DFT results

Task: estimate the transition-state theory on optB88-vdW//r2SCAN+rVV10 result for the reaction [C5H9O2]* + Mo(CO)6 → [C5H9O2]Mo(CO)5* + CO at a full inhibitor layer of pivalic acid (bound by tBuCOOH + OH* → C5H9O2* + H2O; 3.6 per nm²) on amorphous Al2O3 with 7.2 OH per 100 Å² of surface (1.11 nm² cell, gas at 10 Pa) (remark: not checked against measurements; one patch of a glass that a learned potential made; the slab has a lower form; with estimated vibrations).
Answer: Arrhenius activation energy of the reaction from the adsorbed state at 250 °C 1.78 eV, log10(k/s⁻¹) from the adsorbed state at 250 °C -4.8, log10 of the rate constant of the reverse reaction in s⁻¹ at 250 °C 8.9 and log10 of the probability of reaction per gas-surface collision at 250 °C -17.6

Task: estimate the PBEsol result for layered hexagonal (held flat) Al0.75Sc0.25N with B on 8.33% of the cation sites (clamped to the wurtzite phase's (0001) plane at -2% biaxial strain, one quasi-random Al32Sc12B4N48 cell) (remark: not checked against measurements).
Answer: lattice parameter a 3.147 Å and c 4.651 Å

Task: estimate the ωB97M-V//ωB97X-D3(BJ) result for the gas-phase dissociation GeCp(OH)⁻ (rearranged) → GeCp + OH⁻ (remark: not checked against measurements).
Answer: reaction energy for dissociation at 0 K 2.90 eV

Task: estimate the r2SCAN ΔSCF on r2SCAN+rVV10 geometries result for a Hf atom (bonded to 3 N and 5 C, and to O of the surface) of intact adsorbed HfCp(NMe2)3 on a-HfO2 functionalized with OH at 6.7 groups/nm² (coverage 0.84 per nm²) (remark: not checked against measurements; one small patch, and a learned potential made the glass; at best metastable, as a reacted form is lower; a bond of the surface opens; less sure for a transition metal in a compound).
Answer: shift in Hf 4f7/2 binding energy from that of Hf bound to 3 N and 5 C in tris(dimethylamido)cyclopentadienylhafnium vapour 0.17 eV, initial-state part of the Hf 4f7/2 shift (relative to Hf bonded to 3 N and 5 C in gaseous HfCp(NMe2)3) 0.99 eV and final-state (screening) part of the Hf 4f7/2 shift (relative to Hf bonded to 3 N and 5 C in gaseous HfCp(NMe2)3) -0.82 eV

Q: What does r2SCAN give for a Zn atom (bonded to 4 O; 3.05 Å from the defect) at an O vacancy holding one H (charge -1; as H on metal; the missing O was bonded to 1 Ga and 3 Zn; nearest metals Ga at 1.7 Å, Zn at 2.0 Å, Zn at 2.7 Å, Zn at 3.1 Å and Zn at 3.2 Å) in non-crystalline In–Ga–Zn oxide with [In]:[Ga]:[Zn] = 1:3:6 (remark: such values missed their lab check; a learned potential made the glass; it may ionize in a larger cell; metals trap two of the electrons, and in HSE06 such forms are almost never as stable as charge +1)?
A: The ⁶⁷Zn quadrupolar coupling constant C_Q is 24.6 MHz and the quadrupolar asymmetry parameter η_Q is 0.67.

Q: What does r2SCAN ΔSCF give for an In atom (neighbours O at 2.11, 2.17, 2.25, 2.25 and 2.38 Å; H at 1.87 Å; nearest metal In at 3.23 Å; 1.8 Å from the defect) at an O vacancy holding one H (charge -1; as H on metal; the missing O was bonded to 4 In; nearest metals In at 1.8 Å, In at 2.0 Å, In at 2.6 Å, In at 2.8 Å and In at 3.4 Å) in non-crystalline In–Ga–Zn oxide with [In]:[Ga]:[Zn] = 4:1:1 (remark: not checked against measurements; a learned potential made the glass; it may ionize in a larger cell; metals trap two of the electrons, and in HSE06 such forms are almost never as stable as charge +1; without the cell's charged background, about 0.2 eV higher per unit of positive charge)?
A: The ΔBE(In 3d) relative to the In mean in the defect-free film is 0.17 eV.

Task: estimate the HSE06 result for Y-for-W substitution in a freestanding 2H-phase WS2 monolayer (remark: may be a broken-symmetry spin state; such sites, shapes and spins missed their lab check).
Answer: total magnetic moment (spin only) in charge state -1 0.0 Bohr magnetons

Task: estimate the r2SCAN on r2SCAN+rVV10 geometries result for a C atom (bonded to 3 H and Al; C-Al 1.96 Å; one of 2 alike) of intact adsorbed AlMe3 on a-SiO2 functionalized with OH at 4.1 groups/nm² (coverage 0.69 per nm²) (remark: one small patch, and a learned potential made the glass; the surface is metastable, as it has a lower form; at best metastable, as a reacted form is lower).
Answer: initial-state Bader charge of C (no core hole) -0.74 e, final-state partial charge on C from Bader analysis, including the charge of the core hole -1.36 e, gain in QTAIM electron population of the adsorbate due to the core hole (exaggerates the charge transfer) 0.05 and range of initial-state C 1s core-level shifts among like atoms (max − min) 0.13 eV

Q: What does ωB97M-V//ωB97X-D3(BJ) give for the gas-phase dissociative ionization e⁻ + SiBr(NMe2) → SiBr⁺ + NMe2 + 2 e⁻ (remark: not checked against measurements)?
A: The 0 K thermochemical threshold energy is 11.14 eV.

Q: What does transition-state theory on r2SCAN+rVV10 give for the reaction [C5H4N]* + Ru(EtCp)2 → EtCp* + [C5H4N]Ru(EtCp)* (Ru(EtCp)2 = bis(ethylcyclopentadienyl)ruthenium) at a full inhibitor layer of pyridine (bound by pyridine → C5H4N* + ½ H2; 4.7 per nm²) on bare Cu(111) slab (1.48 nm² cell, gas at 10 Pa) (remark: not checked against measurements; from a constrained structure, not a true saddle; with estimated vibrations)?
A: The log10 of the forward prefactor in s⁻¹ at 250 °C, with the adsorbed state as the initial state is 13.9 and the log10(k/s⁻¹) from the adsorbed state at 250 °C is -51.1.

Task: estimate the HSE06 result for molybdenum on the indium site (Mo_In) in bixbyite In2O3 (Ia-3) (on the In site with 6 O neighbours at a mean 2.19 Å, net spin 1 μB at charge +2 and 2 μB at charge +1, in a metastable form at charge +2) (remark: the host also self-traps holes; from an extrapolated curve; such barriers missed their lab check, and real ones can be far lower).
Answer: classical activation energy for hole capture at charge +1, from the CC diagram 0.46 eV

Q: What does B2GP-PLYP-D3(BJ)//ωB97X-D3(BJ) give for gaseous GaH(OH)2 (name: hydridodihydroxogallium) (remark: not checked against measurements)?
A: The VIE is 11.40 eV, the adiabatic ionisation potential (AIP) is 10.63 eV, the adiabatic electron affinity (AEA) is 0.19 eV and the negative-ion vertical detachment energy is 1.27 eV.